Simulation summary

- Ag5Pt5Sr2 (space group Pmmm): DFT (r2SCAN) ρλ product along the least favorable axis 20.1 ×10⁻¹⁶ Ω m²
- AgCu4Sr2Sb3 (space group P-4m2): DFT (r2SCAN) absorption cross section per unit volume of a small sphere in water from 400 to 700 nm 14 μm²/μm³, absorption cross section per unit volume of a small sphere in water from 700 to 1350 nm 7.8 μm²/μm³
- Sn2InPd (space group P2_1/m): DFT (r2SCAN) ρλ product along the least favorable axis 13.9 ×10⁻¹⁶ Ω m²
- BeCaSbH (space group P3m1): r²SCAN shifted to the HSE06 gap calculated offset of the absorption onset above the band gap 0.64 eV, threshold energy for direct absorption of 10 per micrometer 2.96 eV, optical absorption coefficient for vertical transitions at a wavelength of 589 nm 0.00 per μm, ideal solar conversion efficiency of a 0.5 micron thick PV cell without phonon-assisted absorption 8.5 %
- Mn4MoHf (space group F-43m): DFT (r2SCAN) C11 216 GPa, C12 56.8 GPa, C44 85.9 GPa
- VCoAl2 (space group P4/mmm): DFT (r2SCAN) C11 289 GPa, C12 67.6 GPa, C13 123 GPa, C33 217 GPa, C44 154 GPa, C66 97.2 GPa
- SrMgIrGe2 (space group I-4m2): DFT (r2SCAN) ρλ product along the least favorable axis 21.2 ×10⁻¹⁶ Ω m²
- Ba3Ag2Zn2P4 (space group P-3m1): r²SCAN+rVV10 B0 61 GPa
- GaPdTb (space group Pnma): DFT (r2SCAN) L* 77, CIELAB a* (+ red, − green) 4, CIELAB b* (+ yellow, − blue) 11, metric chroma C*ab 11
- InY3 (space group I4/mmm): DFT (r2SCAN) occupation n_4d per Y atom 2.1, mean energy of the filled yttrium 4d states measured from the Fermi level -1.07 eV, occupation n_5s per In atom 1.2, mean energy of the filled indium 5s states measured from the Fermi level -5.59 eV, occupation n_5p per In atom 2.5, mean energy of the filled indium 5p states measured from the Fermi level -1.64 eV
- PtTa14 (space group P4_2/mnm): DFT (r2SCAN) volume per atom 18.1 Å³/atom
- Zr2Sb (space group I4/mmm): DFT (r2SCAN) absorptive part of the interband relative permittivity at 3 eV 11, absorptive part of the interband relative permittivity at 5 eV 11
- PdNaIO6 (space group P-31c): DFT (r2SCAN) volume per atom 13.0 Å³/atom
- Ga4Ir3MnCa2 (space group P-4m2): DFT (r2SCAN) C11 131 GPa, C12 85.8 GPa, C13 107 GPa, C33 172 GPa, C44 37.0 GPa, C66 43.5 GPa
- Ti6ZnC (space group R-3): DFT (r2SCAN) volume per atom 15.5 Å³/atom
- Pt2Mg8Ge (space group C2/m): DFT (r2SCAN) calculated band-gap energy 0.00 eV
- Ba2TeO5 (space group C2/c): DFT (r2SCAN) (remark: elastically unstable) C11 148 GPa, C12 72.8 GPa, C13 66.9 GPa, C22 134 GPa, C23 46.1 GPa, C33 181 GPa
- ZrNbPd14 (space group P4/mmm): DFT (r2SCAN) PDOS(EF) of zirconium 4d orbitals per eV per atom of Zr 0.42, PDOS(EF) of niobium 4d orbitals per eV per atom of Nb 1.02, PDOS(EF) of palladium 4d orbitals per eV per atom of Pd 0.72
- Au2ScLa2 (space group P4/mbm): DFT (r2SCAN) total spin mag. moment incl. SO coupling 0.24 μB per formula unit
- ReWScBa4O12 (space group R3m): hybrid DFT (HSE06) calculated minimum direct band gap 3.30 eV, calculated fundamental gap including spin–orbit effects 3.20 eV, calculated minimum vertical band gap in the presence of SOC 3.24 eV
- LiAc2Pt4Si3 (space group P-4m2): DFT (r2SCAN) absorption cross section per unit volume of a small sphere in water from 400 to 700 nm 23 μm²/μm³, absorption cross section per unit volume of a small sphere in water from 700 to 1350 nm 7.5 μm²/μm³
- AmCuSe2 (space group P3m1): DFT (r2SCAN) total magnetic moment per atom 1.50 μB per atom
- AgErP2Se6 (space group P-31c): r²SCAN+rVV10 B0 27 GPa
- GaSc2 (space group P6_3/mmc): DFT (r2SCAN) volume per atom 20.3 Å³/atom
- Nb8LiO14 (space group Pbam): DFT (r2SCAN) volume per atom 12.2 Å³/atom
- IrCaSb (space group Pnma): DFT (r2SCAN) C11 135 GPa, C12 62.9 GPa, C13 75.7 GPa, C22 185 GPa, C23 101 GPa, C33 175 GPa
- Mn12V2P7 (space group P-6): DFT (r2SCAN) formation enthalpy -0.53 eV per atom
- Pd2SbO6 (space group P4_2/mnm): DFT (r2SCAN) 450 nm reflectance 32 %, 550 nm reflectance 24 %, 633 nm reflectance 19 %, 650 nm reflectance 20 %
- GaTiRh2 (space group I4/mmm): DFT (r2SCAN) real part of the dielectric function at 633 nm 16, imaginary permittivity ε″ at 633 nm 23
- AgMg3Ba (space group P6_3/mmc): DFT (r2SCAN) shortest Mg–Ag bond length 2.76 Å, shortest Ba–Mg bond length 3.63 Å
- RhMgF6 (space group P312): DFT (r2SCAN) principal EFG component Vzz at the F site 17.4 ×10²¹ V/m², η of the EFG at F 0.16
- ScHf2NbCo8 (space group R3m): DFT (r2SCAN) volume scaling exponent of the magnetic moment 1.65, bulk modulus of elasticity 178 GPa